{"compound": "elemental silicon (Si)", "space_group": "No. 227", "system": "interstitial zirconium atom at a 30° Shockley partial dislocation, Burgers vector 1/6⟨112⟩, line along ⟨110⟩, glide plane (111), core structure: glide set, with its core atoms paired along the line, one defect per 15.4 Å of line", "method": "r2SCAN", "remark": "this method missed its lab check", "dislocation binding energy for a Fermi level 0.14 eV above the valence band maximum, positive if attractive [eV]": 0.79, "dislocation binding energy for a Fermi level 0.73 eV above the valence band maximum, positive if attractive [eV]": 0.96}
{"compound": "clean (10-10)-oriented GaN surface", "system": "I atom (in H2ISi; bonded to Si, and to Ga of the surface) of reacted SiH2I2 (split into H2ISi (on Ga and N) and I (on Ga)), coverage 1.01 × 10¹⁴ cm⁻²", "method": "HSE06 ΔSCF on r2SCAN+rVV10 geometries", "remark": "its lab check passed, but had no case like this; other products may be lower", "BE(I 3d5/2) relative to E_vac of the surface prior to adsorption (single-line experimental calibration) [eV]": 625.50}
{"compound": "the gas-phase ion-pair formation e⁻ + BMe2(NC4H8) → BMe2⁻ + NC4H8⁺ (rearranged) + e⁻", "system": "ligand: pyrrolidino", "method": "PBE0-D3(BJ)//ωB97X-D3(BJ)", "remark": "not checked against measurements", "reaction threshold energy from thermochemistry at 0 K [eV]": 10.52}
{"compound": "adsorbed TaCl on the Al-terminated (110) surface of Al3Ta at a preadsorbed Al coverage of 17.2 atoms nm⁻²", "system": "in-plane cell area 1.4 nm²", "method": "rev-vdW-DF2", "remark": "the surface itself rearranges", "shortest interfacial Ta–Al bond, adsorbate Ta to surface Al [Å]": 2.69, "d(Ta–Cl) in the adsorbate [Å]": 2.29}
{"compound": "amorphous In-Zn oxide (In:Zn = 1:1)", "system": "O atom (bonded to 2 In and 2 Zn; 3.62 Å from the defect) at interstitial H (charge -1; as a hydroxyl; nearest metals Zn at 2.3 Å, Zn at 2.5 Å, In at 2.8 Å, Zn at 3.3 Å and In at 3.3 Å)", "method": "r2SCAN", "remark": "not checked against measurements; a learned potential made the glass; it may ionize in a larger cell; metals trap two of the electrons, and in HSE06 such forms are almost never as stable as charge +1; without the cell's charged background, about 0.2 eV higher per unit of positive charge; with the core hole its sign may differ", "O 1s binding energy shift in the initial-state approximation, relative to the O mean in the pristine film [eV]": 0.26, "initial-state oxygen 1s core-electron binding energy minus that of the same atom without the defect [eV]": 0.15}
{"compound": "c-boron nitride", "system": "vacancy–carbon defect pair (VN–CN), charge state 0, Cs symmetry", "method": "r2SCAN", "average distance between the defect C atom and 3 neighboring B atoms [Å]": 1.537, "net spin magnetic moment [μ_B]": 0}
{"compound": "gaseous WO2Br", "system": "name: bromodioxotungsten", "method": "binary-encounter-Bethe (BEB) theory on G0W0 levels//ωB97X-D3(BJ)", "remark": "not checked against measurements", "maximum of the total ionization cross section σ_ion(E) for electron collisions [Å²]": 11.3, "electron energy E_max at peak ionization cross section [eV]": 80}
{"compound": "α-quartz silicon(IV) oxide", "system": "fluorine–carbon defect pair (FO–CO), net magnetization 1 μB (q = 0), 0 μB (q = -1)", "method": "r2SCAN", "ΔQ (0/-1) [amu^½ Å]": 1.59, "largest single-atom relaxation between charge states 0 and -1 [Å]": 0.11}
{"compound": "adsorbed HBr on β-Si3N4(10-10) with surface densities of 4.5 nm⁻² NH2 and 4.5 nm⁻² NH", "system": "associative (non-dissociative) adsorption at 0.76 nm⁻²", "method": "r2SCAN+rVV10", "remark": "not checked against measurements; at best metastable, as a reacted form is lower in r2SCAN+rVV10", "adsorption energy E_ads (negative = exothermic) [eV]": -0.27}
{"compound": "a 6-atom In cluster on Pt(111)", "system": "lowest form found, unreacted with the surface", "method": "PBEsol", "remark": "the same calculation in r2SCAN+rVV10 missed its lab check; a larger cell may hold a lower, longer shape", "cluster binding energy per atom vs. separated adatoms on the surface (positive = bound) [eV]": -0.13, "binding energy of one atom to the rest of the adsorbed cluster, relative to an isolated adatom (positive if bound) [eV]": -0.20, "Eb/n relative to isolated gas-phase atoms (positive = bound) [eV]": 3.92, "fragmentation energy into adsorbed clusters of 4 and 2 atoms [eV]": -0.27, "fragmentation energy into adsorbed clusters of 3 and 3 atoms [eV]": -0.32}
{"compound": "cubic gallium monoarsenide", "system": "hydrogen–gallium defect pair (H_{i}–Ga_{As}), net magnetization 0 μB (q = +1), 1 μB (q = 0)", "method": "HISS", "remark": "the spin is unsure; such values missed their lab check", "spectral width of the emission at T = 0 K (e⁻ capture, initial q = +1) [eV]": 0.23}
{"compound": "monoclinic hafnium dioxide", "system": "nitrogen–titanium defect pair (N_{i}–Ti_{Hf}), total magnetic moment 0 μB for q = +3 and 1 μB for q = +2, metastable configuration at q = +2", "method": "r2SCAN", "remark": "it has rearranged away from the named sites; the host also self-traps holes; such values missed their lab check", "PL FWHM (0 K, hole capture, initial charge +2) [eV]": 0.52}
{"compound": "bare (111)-oriented iridium surface", "system": "surface Ir atom (bonded to 9 Ir, and to Cl of the adsorbate; 0.1 Å above the adsorbate-free surface's top heavy atom; one of 2 alike) beside intact adsorbed WCl5, coverage 0.98 × 10¹⁴ cm⁻²", "method": "r2SCAN on r2SCAN+rVV10 geometries", "ground-state QTAIM charge of Ir [e]": 0.10, "Bader charge on core-ionised Ir, counting the hole's positive charge [e]": -0.07}
{"compound": "theta-aluminium oxide", "system": "interstitial ruthenium diffusion, path: the lowest for long-range travel along one line, charge +1", "method": "HSE06", "remark": "the supercell may bias an open shell's anisotropy; a doubtful electronic state; not checked against measurements", "minimum eigenvalue of ΔPij = Pij(saddle) − ⟨Pij(ground state)⟩, averaged over orientations, P being the elastic dipole tensor (positive for expansion) [eV]": 0.5, "middle eigenvalue of ΔP = P_saddle − ⟨P_ground state⟩, with ⟨ ⟩ the average over orientations (positive for lattice expansion) [eV]": 3.3, "largest eigenvalue of ΔPij = Pij(saddle) − ⟨Pij(ground state)⟩ averaged over orientations (positive for lattice expansion) [eV]": 5.1}
{"compound": "In-doped polar orthorhombic ZrO2 (Pca2₁) with In on 6.25% of cation sites and charge-compensating vacancies on 1.56% of O sites", "system": "(001) film, +2% biaxial strain, Zr30In2O63 SQS cell, homogeneous polarization switching via the tetragonal phase", "method": "r2SCAN+rVV10", "remark": "the tetragonal structure is no minimum here, so the path may pass by others", "VTS per cation [Å³]": 35.05, "calculated Eg (at the transition state) [eV]": 3.95}
{"compound": "initially unpassivated ruthenium (10-10) surface with fluorine adsorbed to an areal density of 2.2 atoms/nm²", "system": "surface area of 0.92 nm² per cell", "method": "r2SCAN+rVV10", "remark": "not fully relaxed; r2SCAN+rVV10's magnetism here may be an artefact", "average Bader charge, before surface modification, on surface Ru atoms that receive 1 added F [e]": -0.04, "mean QTAIM (Bader) atomic charge of surface Ru in the modified surface, 1 added F attached [e]": 0.22, "mean Ru–Ru back-bond length before modification, for back bonds that stay intact, surface Ru bonded to 1 of the added F [Å]": 2.627, "average length of the unbroken Ru–Ru back bonds after surface modification, for surface Ru atoms with 1 added F attached [Å]": 2.647}
{"compound": "amorphous GeSe with one added Ni atom", "system": "cell average, taking the minimum-energy configuration from each cell", "method": "r2SCAN", "remark": "not checked against measurements; a learned potential made the glass; charge or spin leaves the guest in some cells", "(+1/+2) charge transition level above the VBM [eV]": 0.16, "(0/+1) charge transition level above the VBM [eV]": 0.34}
{"compound": "4H-carborundum", "space_group": "No. 186", "system": "fluorine–carbon defect pair (FC–CSi), 4H polytype, charge +2, spin 1/2, on the hexagonal site of Si and the quasi-cubic site of C, about Cs symmetry, nucleus: Si with 4 C at 1.89 to 1.97 Å, 3.16 Å from the atom with the most spin", "method": "r2SCAN on HSE06 geometries", "remark": "the isotropic part lacks core polarization", "²⁹Si a_iso [MHz]": -128, "anisotropic part b of the silicon-29 hyperfine interaction (where A∥ = a + 2b) [MHz]": -5.17}
{"compound": "reaction MoCp(CO)2(NO)* → MoCp(CO)(NO)* + CO* on Mo(110) precovered with 6.8 O per nm²", "system": "in-plane cell area 1.75 nm²", "method": "harmonic transition-state theory on optB88-vdW//rev-vdW-DF2", "remark": "the same calculation in rev-vdW-DF2 missed its lab check on clean surfaces' barriers; an adsorbed state may be short-lived; the barrier may be too high, as the path starts above the reactants' lowest state; may be too fast, as any rise to the separated fragments isn't counted", "log₁₀ of the forward rate constant kf (s⁻¹) at 200 °C": 3.7, "log₁₀ of the forward rate constant kf (s⁻¹) at 300 °C": 5.4, "log₁₀ of the forward rate constant kf (s⁻¹) at 400 °C": 6.6}
{"compound": "Ti2CN", "space_group": "I41/amd", "system": "Ga migration by the vacancy mechanism, an ordered alloy, on Ti's site, paired with a vacancy of Ti", "method": "r2SCAN", "remark": "not checked against measurements", "solute–vacancy binding energy (positive = attractive) [eV]": 0.09}
{"compound": "Ge(111) with 100% of its topmost atoms present as Ge–H (one H each)", "system": "band of the symmetric C-H stretch of CH3 bonded to N (6 modes per cell) at the reacting site after the step Ge-H* + Hf(NMe2)4 → Ge-Hf(NMe2)3* + HNMe2, in-plane cell area of 1.2 nm²", "method": "r2SCAN+rVV10", "remark": "the product may have lower forms", "⟨d⟩ of the stretching bonds [Å]": 1.100, "Cartesian force constant of the bonded pair projected onto the bond axis [eV/Å²]": 27.7}
{"compound": "monoclinic zirconium oxide", "space_group": "No. 14", "system": "aluminum–aluminum defect pair (AlZr–AlZr), energetically preferred configuration in each charge state", "method": "HSE06", "remark": "its two charges lie on unlike sites or axes; not checked against measurements", "(0/-2) charge transition level above the VBM at -1.5% hydrostatic volume change [eV]": 1.884, "(0/-2) charge transition level above the VBM at +1.5% hydrostatic volume change [eV]": 1.846, "ε(0/-2) − E_VBM at -2% biaxial (001) strain [eV]": 2.036, "ε(0/-2) − E_VBM at +2% biaxial (001) strain [eV]": 1.756, "(0/-2) charge transition level above the VBM at -1% strain under uniaxial stress along [100] [eV]": 1.899, "(0/-2) charge transition level above the VBM at +1% strain under uniaxial stress along [100] [eV]": 1.810}
{"compound": "amorphous In-Zn oxide (In:Zn = 2:1)", "system": "O atom (neighbours Zn at 1.94 Å (which has 4 O), Zn at 1.95 Å (4 O), In at 2.01 Å (5 O); 2.44 Å from the defect) at an O vacancy holding two H (charge 0; as two H on metals; the missing O was bonded to 1 In and 2 Zn; nearest metals Zn at 2.0 Å, In at 2.1 Å, Zn at 2.3 Å, In at 3.4 Å and In at 3.4 Å)", "method": "LAK on r2SCAN geometries", "remark": "such values missed their lab check; a learned potential made the glass", "nuclear quadrupole coupling constant C_Q of ¹⁷O [MHz]": 4.95, "quadrupolar asymmetry parameter ηQ": 0.53}
{"compound": "β-gallia", "space_group": "No. 12", "system": "carbon–carbon defect pair (CO–CO), charge +1, at a 3-fold site of O, Ci symmetry, local vibrational mode: the only one, mainly a stretch of C-C", "method": "r2SCAN", "remark": "its lab check passed, but had no case like this", "harmonic vibrational frequency shift on substituting ¹³C for both ¹²C atoms of the defect [cm⁻¹]": -64.6}
{"compound": "gas-phase proton-transfer reaction SiH3OCH3 + H2 → SiH4 + CH3OH", "method": "transition-state theory with Eckart tunneling on ωB97M-V//ωB97X-D3(BJ)", "remark": "this method missed its lab check on rates", "base-10 logarithm of the limiting high-pressure rate constant k∞ in cm³ molecule⁻¹ s⁻¹ at 100 °C": -41.4, "base-10 logarithm of the limiting high-pressure rate constant k∞ in cm³ molecule⁻¹ s⁻¹ at 200 °C": -35.3, "base-10 logarithm of the limiting high-pressure rate constant k∞ in cm³ molecule⁻¹ s⁻¹ at 300 °C": -31.2, "base-10 logarithm of the limiting high-pressure rate constant k∞ in cm³ molecule⁻¹ s⁻¹ at 400 °C": -28.3}
{"compound": "fluorine diffusion from below toward the θ-CuAl2(001) surface with Al termination", "system": "most weakly bound atom of a 9.6 atoms/nm² F adlayer (7 per cell), the rest remaining adsorbed, from its most stable site at a depth of 2.15–5 Å to its most stable subsurface site within 2.15 Å of the surface", "method": "BEEF-vdW on rescaled rev-vdW-DF2 geometries", "remark": "not checked against measurements; the layer reconstructs the surface, and other reconstructions may be lower; a whole plane shifted sideways, so it may depend on the slab's size; the saddle leads to a state with a displaced host atom", "overall barrier height excluding zero-point energy [eV]": 0.42}
{"compound": "one In atom on free-standing pristine monolayer h-BN, at 4% biaxial tension", "system": "at the energy maximum along the penetration reaction coordinate", "method": "r2SCAN+rVV10", "ΔE_def(sheet) [eV]": 11.76}
{"compound": "amorphous InGaZnO4 (cooled at 3 K/ps)", "system": "Ga atom (bonded to 5 O; 3.16 Å from the defect) at an O vacancy with one H 3.4 Å away (charge -1; as H on metal; the missing O was bonded to 2 Ga and 2 Zn; the metals nearest to the vacant site are Zn at 1.3 Å, Zn at 1.6 Å, Ga at 2.3 Å, In at 2.8 Å and Ga at 3.2 Å)", "method": "r2SCAN", "remark": "not checked against measurements; a learned potential made the glass; it may ionize in a larger cell; metals trap two of the electrons, and in HSE06 such forms are almost never as stable as charge +1; without the cell's charged background, about 0.2 eV higher per unit of positive charge; with the core hole its sign may differ", "Ga 1s binding energy shift in the initial-state approximation, relative to the Ga mean in the pristine film [eV]": -0.24, "initial-state gallium 1s core-electron binding energy minus that of the same atom without the defect [eV]": -0.16}
{"compound": "gaseous RuCpMe(CO)2", "system": "name: dicarbonyl(cyclopentadienyl)(methyl)ruthenium", "method": "G0W0@ωB97X-D3(BJ)//ωB97X-D3(BJ)", "remark": "not checked against measurements", "IE of occupied level 19, numbered from the top with degenerate levels merged [eV]": 21.2, "IE of occupied level 20, numbered from the top with degenerate levels merged [eV]": 23.1, "IE of occupied level 21, numbered from the top with degenerate levels merged [eV]": 27.5, "IE of occupied level 22, numbered from the top with degenerate levels merged [eV]": 34.1}
{"compound": "oxidation of the Si–H bond in the silicon cluster model Si(SiH3)2F–H by ClO⁻ in aqueous solution", "system": "1 M etchant, +3 explicit H2O, multi-step oxidation", "method": "DLPNO-CCSD(T)/CBS//B3LYP-D4 plus ωB97M-V/SMD solvation", "remark": "this method missed its lab check; the change with temperature is unreliable; only the oxidant's O transfer was searched, and its Cl transfer may be much faster", "log10(k_Eyring/s⁻¹) per bond at 80 °C with 1 mol/L etchant": 4.0}
{"compound": "antipolar orthorhombic Pbca HfO2 with cation fractions of 3.12% calcium and 3.12% molybdenum", "system": "fully relaxed Hf30CaMoO64 supercell, one special quasi-random structure", "method": "PBEsol", "remark": "not checked against measurements", "relative energy with respect to the ferroelectric Pca2_1 phase [meV per formula unit]": -17.2}
{"compound": "the aqueous cleavage of the Si-C bond of SiH-CH2 at a corner of the cage Si4(CH2)6, whose other corners bear H (a cluster model of SiC) by water", "system": "3 further explicit waters, in pure water, associative path", "method": "PBE0-D3(BJ)/SMD//B3LYP-D4", "remark": "this method missed its lab check; the change with temperature is unreliable", "log10 k (Eyring, per bond, k in s⁻¹, 80 °C, pure water)": -20.3, "log10 k (Eyring, per bond, k in s⁻¹, 160 °C, pure water)": -15.5}